Calculated properties

| Crystal | Symmetry | Case | Theory | Remark | Result |
|---|---|---|---|---|---|
| SbSeCl | No. 166 | substitutional Sn on the Sb site (Sn(Sb)), 1 out of 8 | DFT-LDA | doubtful: it includes the strain energy of another functional's geometry | substitution energy -0.1 eV |
| GaAlBAs2P | No. 5 | - | HSE | - | mean nearest-neighbour (NN) distance of phosphorus for a coordination number of 4 2.214 Å; mean nearest-neighbour (NN) distance of arsenic for a coordination number of 4 2.351 Å |
| CoPTe | No. 29 | - | mBEEF | - | harmonic average of the effective mass of holes over crystal directions 0.301 m0 |
| LaIrAl | No. 62 | neutral Ir vacancy (V(Ir)), 24-atom supercell, elemental reference states | GGA-PBEsol | - | energy of formation 2.1 eV |
| CoPtPdCu | No. 99 | substitutional Ni on the Co site (Ni(Co)), 1 out of 8 | GGA-PBEsol | - | substitution energy 0.0 eV |
| Ba3Lu2O6 | No. 139 | (101) surface, 8.4-Å-thick slab | r²SCAN | - | surface energy σ 0.8 J/m² |
| Zr2V3Cr | No. 166 | substitutional Na on the Zr site (Na(Zr)), 1 out of 8 | vdW-DF2 | doubtful: it includes the strain energy of another functional's geometry | substitution energy 2.7 eV |
| Ta2WC3 | No. 139 | (001) surface, 13.2-Å-thick slab | HSE03 | - | calculated energy gap 0.0 eV |